Computed values

We ran r2SCAN on Sc1 Te8 Zr4 (space group R-3m, #166) and found that its formation energy from the elements is -1.12 eV per atom.
We ran r²SCANh on Mo1 Nb2 O8 (space group P1, #1) and found that its calculated minimum direct energy gap is 3.71 eV, its calculated fundamental gap including spin–orbit effects is 3.19 eV, its mass density is 4.43 g/cm3 and its signed distance to the hull of all other phases (positive above) is 13 meV atom⁻¹.
We ran r2SCAN on Mn1 O2 Rb1 (space group P-1, #2) and found that its largest atomic magnetic moment is 3.11 μ_B, its saturation magnetization is 0.00 T and its E(lowest non-FM order) − E(FM) is -83 meV per magnetic atom.
When Cs1 Pb1 Tl1 (space group Cm, #8) is calculated with PBEsol, the formation energy from the elements is -0.16 eV per atom.
When Ge4 O9 Sr1 (space group P321, #150) is calculated with HSE06, the formation energy from the elements is -1.96 eV per atom.
When YSbO4 (space group P-1) is calculated with r2SCAN, the lattice contribution to the thermal conductivity along a at 300 K (Boltzmann transport, r2SCAN functional) is 6.07 W/(m K), the BTE-calculated b-direction phonon thermal conductivity κ_ph at 300 K in r2SCAN is 6.22 W/(m K), the lattice thermal conductivity κ_L in the c direction at 300 K from the phonon BTE with the r2SCAN functional is 4.39 W/(m K), the r2SCAN BTE mean free path Λ_50 at 50% thermal conductivity accumulation at 300 K is 35.2 nm, the isotope-pure κ_ph at T = 300 K, averaged over directions (BTE, r2SCAN) is 5.61 W/(m K) and the Γ_4ph/Γ_total of heat-carrying phonons at 300 K (r2SCAN, BTE) is 7.8 %.
When chalcopyrite CuAlS2 (space group I-42d) is calculated with LDA, the formation energy from the elements is -0.88 eV per atom.
When Ca3V2O8 (space group Cmce) is calculated with r²SCAN0 (remark: without LO-TO splitting), the highest Γ-point phonon frequency is 924 cm-1.
We ran r²SCAN+rVV10 on Li2ErCuBr6 (space group C2) and found that its lowest zone-centre optical mode frequency is 53 cm-1, its highest zone-centre vibrational frequency including the LO shift is 287 cm-1 and its mean infrared-active phonon frequency is 128 cm-1.
We ran HSE06 on BaCeN2 (space group P63/mmc) and found that its calculated E_g is 1.49 eV.
When Al2 In1 P3 (space group Cmc2_1, #36) is calculated with HSE06, the atomic volume is 22.1 Å³ per atom.
When Mn2 Pr1 Si2 (space group I4/mmm, #139) is calculated with r²SCAN+DMFT at 600 K with a fixed double counting (remark: 4f levels left out), the daylight transmittance of a 10 nm film of the metal from dynamical mean-field theory is 29 %, the band gap in the paramagnetic state (DMFT optics) is 0.0 eV, the conductivity spectral weight from 0 to 0.5 eV in DMFT, normalised to its band-theory value is 60 %, the optical absorption coefficient α at λ = 5000 nm (DMFT) is 18.5 per μm, the DMFT reflectance at 5000 nm is 76 % and the DMFT solar absorptance of a flat surface is 48.4 %.
When Cu2 Hg1 Pb1 S2 Te2 (space group C2, #5) is calculated with r²SCAN+rVV10, the atomic volume is 25.9 Å³ per atom.
When TlThF5 (space group P21/c) is calculated with r²SCAN+rVV10, the elastic shear modulus is 21 GPa and the modulus of elasticity in tension is 56 GPa.
When ordered HgSe0.5S0.5 (space group P3_221, #154) is calculated with r2SCAN, the atomic volume is 26.7 Å³ per atom.
When Mn3Cr(PO4)4 (space group P-1) is calculated with r²SCAN+U, the bulk elastic modulus is 100 GPa.